Computed values

| formula | symmetry | case | method | calculated band gap E_g [eV] |
|---|---|---|---|---|
| Si3GeSn2 | I-4m2 | - | r²SCAN | 0.48 |
| ordered Cs0.5K0.5Br | R-3m, #166 | P = 1 GPa | HSE | 5.58 |